Simulation summary

Calculations on a Zn atom (bonded to 3 O at 1.90 to 1.97 Å) in amorphous InGaZnO4 generated with a cooling rate of 270 K/ps (sample 8, generated by quenching, no defect introduced) with r2SCAN with semicore states (remark: such values missed their lab check; a learned potential made the glass) yield a ⁶⁷Zn NMR quadrupolar coupling parameter C_Q of 48.2 MHz.
Calculations on the adsorbed product of the step O-TaCl4* + AlMe3 → O-TaMeCl3* + AlMe2Cl (earlier: TaCl5 binds at O-H and loses Cl as HCl) on α-cristobalite SiO2(101) surface with 4.9 single silanol groups per nm² (areal coverage of 0.61 per square nanometer) with r2SCAN on r2SCAN+rVV10 geometries (remark: the product may have lower forms) yield a change in vacuum level on adsorption (after minus before) of 0.03 eV.